Calculated properties

crystal, symmetry, case, method, result
In₅GaAs₃Sb₃, Cm, -, PBEsol, lattice constant a 16.34 Å; lattice constant b 4.410 Å; unit-cell edge length c 10.49 Å
Ru₂Co₄Cu, P3m1, "Ag-on-Ru substitution (AgRu) (site 2 of 4), 25% Ag", PBEsol, lattice constant a 2.570 Å; unit-cell edge length c 28.84 Å; ⟨d⟩ from the doped site to its 12 NNs 2.733 Å; relative change in volume per atom 1.647 %
FeNi₆Ag, P4/mmm, "Cr-on-Fe substitution (CrFe), 1 in 4", PBEsol, lattice constant a 3.561 Å; unit-cell edge length c 7.091 Å; ⟨d⟩ from the doped site to its 12 NNs 2.455 Å; relative change in volume per atom -0.086 %
B₅PAs₃Sb, R3m, -, r2SCAN, lattice constant a 3.419 Å; unit-cell edge length c 41.92 Å